When CrTeI (space group Pmmn) is calculated with r2SCAN+rVV10 fit to orders, Monte Carlo, the critical temperature of a spin model fitted to magnetic configurations is 254 K.